crystal & space group & case & functional & remark & result \\
\hline
Co$_2$Au$_3$In$_2$Bi intermetallic & #25 & - & r²SCAN & - & average DOS within approximately ±0.2 eV of the Fermi level 0.478 states/eV per atom; electron spin polarization in an energy window around E$_F$ -41.68 %; maximum local spin moment 1.798 μB \\
bismuth monotelluride & #225 & - & HSE12 & doubtful & average DOS within approximately ±0.2 eV of the Fermi level 0.767 states/eV per atom \\
RhMn$_3$Ag$_2$ intermetallic & #38 & - & r2SCAN+rVV10 & not the ground state & average DOS within approximately ±0.2 eV of the Fermi level 0.519 states/eV per atom; electron spin polarization in an energy window around E$_F$ -27.10 %; maximum local spin moment 4.187 μB \\
CrMn2Pt & Fm-3m & - & LDA (VWN) & doubtful & average DOS within approximately ±0.2 eV of the Fermi level 1.104 states/eV per atom; avg. Fermi velocity v$_F$ 2.989 10⁵ m/s; electron spin polarization in an energy window around E$_F$ -14.94 %; maximum local spin moment 3.531 μB \\
Sc$_2$CoAl$_4$Ge$_2$ (scandium cobalt aluminum germanide) & #139 & (100) in-plane biaxial strain of -2.4% & GGA-PBEsol & - & average DOS within approximately ±0.2 eV of the Fermi level 0.273 states/eV per atom; energy relative to the unstrained structure 14.97 meV per atom; mean in-plane stress (negative in compression) -6.352 GPa \\
NaNbF$_3$ (sodium niobium fluoride) & #74 & - & LDA & doubtful: a missing or small moment may come from starting with too little spin, or none & average DOS within approximately ±0.2 eV of the Fermi level 0.646 states/eV per atom \\
IrCo$_4$Ni$_3$ intermetallic & #156 & - & LDA & - & average DOS within approximately ±0.2 eV of the Fermi level 1.320 states/eV per atom; electron spin polarization in an energy window around E$_F$ -47.25 %; maximum local spin moment 1.642 μB \\
Al$_2$PdRhFe$_2$Ti$_2$ & #115 & - & HSE12s & doubtful: the run may have ended in a false, metastable or unconverged electronic or spin state & average DOS within approximately ±0.2 eV of the Fermi level 0.245 states/eV per atom; electron spin polarization in an energy window around E$_F$ 96.09 %; maximum local spin moment 2.852 μB \\
Cd5Al2 & I4/mmm & at 2.5 GPa & HSE & - & average DOS within approximately ±0.2 eV of the Fermi level 0.269 states/eV per atom \\
Hf$_2$Mn$_4$Al$_3$ intermetallic & #164 & - & LDA & - & average DOS within approximately ±0.2 eV of the Fermi level 0.676 states/eV per atom; electron spin polarization in an energy window around E$_F$ -85.53 %; maximum local spin moment 1.280 μB; magnetocrystalline anisotropy energy (positive for an easy axis) 0.153 meV per atom; magnetocrystalline anisotropy energy density (positive for an easy axis) 1.775 MJ/m³; orbital part of the moment on the most strongly magnetic element 0.022 μB \\
Pb$_2$MgZnSe$_4$ (lead magnesium zinc selenide) & #47 & same cell size and shape as Pb$_2$CdZnSe$_4$ & HSE & - & average DOS within approximately ±0.2 eV of the Fermi level 0.081 states/eV per atom \\
W$_2$TaBC & #26 & - & MN12-L & - & average DOS within approximately ±0.2 eV of the Fermi level 0.452 states/eV per atom \\